When cubic CoInMn2 (space group F-43m, cubic) (+2.4% biaxial strain parallel to (001)) is calculated with PET-OMat-S (machine-learned potential), the E_strain is 2.735 meV atom⁻¹ and the mean in-plane stress σ_∥ (positive = tensile) is 1.927 GPa.
We ran PET-OMAD-S+D3(BJ) (machine-learned potential) on Cs2KYBr6 (space group Fm-3m) (+3.6% biaxial strain in the (001) plane) and found that its E_strain is 12.71 meV atom⁻¹ and its mean in-plane stress σ_∥ (positive = tensile) is 1.343 GPa.
When B19 PtV (under uniaxial strain of +2.4% in the [100] direction) is calculated with r2SCAN (remark: doubtful), the E_strain is 8.910 meV atom⁻¹.
We ran GFN1-xTB (tight binding) on tetragonal NbW8 (space group I4/mmm, tetragonal) (+3% biaxial strain parallel to (001)) and found that its E_strain is 38.12 meV atom⁻¹ and its mean in-plane stress σ_∥ (positive = tensile) is 11.62 GPa.
When CsZnP (space group P-6m2) (-2.4% uniaxial strain along [1-100]) is calculated with r2SCAN, the E_strain is 4.765 meV atom⁻¹ and the stress along the uniaxial loading direction (positive for tension) is -2.259 GPa.
When In2Si2O7 (space group C2/m) (-1% uniaxial strain along [001]) is calculated with MACE-MPA-0 (machine-learned potential), the E_strain is 0.487 meV atom⁻¹ and the stress along the uniaxial loading direction (positive for tension) is -1.244 GPa.
We ran SevenNet-l3i5 (machine-learned potential) on tetragonal As2CuTb (space group P4/nmm, tetragonal) (+0.75% biaxial strain parallel to (001)) and found that its E_strain is 0.898 meV atom⁻¹ and its mean in-plane stress σ_∥ (positive = tensile) is 1.001 GPa.
We ran r2SCAN on orthorhombic As2BiLi12P (space group Imm2, orthorhombic) (under uniaxial strain of -2.4% in the [010] direction) and found that its E_strain is 3.410 meV atom⁻¹ and its stress along the uniaxial loading direction (positive for tension) is -2.387 GPa.
We ran PBEsol on monoclinic Cu2GeS2Te2Zn (space group C2, monoclinic) (-1.2% biaxial strain parallel to (001)) and found that its E_strain is 2.139 meV atom⁻¹ and its mean in-plane stress σ_∥ (positive = tensile) is -1.309 GPa.
When rhombohedral Co3FeSc2 (space group R-3m, rhombohedral) (+0.8% biaxial strain parallel to (0001)) is calculated with PBEsol, the E_strain is 0.969 meV atom⁻¹ and the mean in-plane stress σ_∥ (positive = tensile) is 1.716 GPa.
When T′-lanthanum cuprate (space group I4/mmm, tetragonal) (-0.8% biaxial strain parallel to (100)) is calculated with MACE-MPA-0 (machine-learned potential), the E_strain is 1.079 meV atom⁻¹ and the mean in-plane stress σ_∥ (positive = tensile) is -1.480 GPa.
When monoclinic Ag6Cu (space group C2/m, monoclinic) ([100], [010] shear strain component = +1.8%) is calculated with r2SCAN, the E_strain is 0.772 meV atom⁻¹ and the σ_shear is 0.853 GPa.
When CsInI3 (space group R-3) (-0.75% biaxial strain in the (0001) plane) is calculated with PBEsol, the E_strain is 0.457 meV atom⁻¹ and the mean in-plane stress σ_∥ (positive = tensile) is -0.198 GPa.
We ran PBEsol on orthorhombic CdCu2Se2SiTe2 (space group Fmm2, orthorhombic) (-2.25% biaxial strain parallel to (100)) and found that its E_strain is 8.577 meV atom⁻¹ and its mean in-plane stress σ_∥ (positive = tensile) is -2.330 GPa.
We ran PET-OMat-S (machine-learned potential) on tetragonal CoNi3Si4Y2 (space group P-4m2, tetragonal) (+1.5% biaxial strain parallel to (100)) and found that its E_strain is 4.700 meV atom⁻¹ and its mean in-plane stress σ_∥ (positive = tensile) is 3.333 GPa.
We ran SevenNet-0 (machine-learned potential) on trigonal In3Pt2 (space group P-3m1, trigonal) (under uniaxial strain of -1% in the [11-20] direction) and found that its E_strain is 0.394 meV atom⁻¹ and its stress along the uniaxial loading direction (positive for tension) is -0.592 GPa.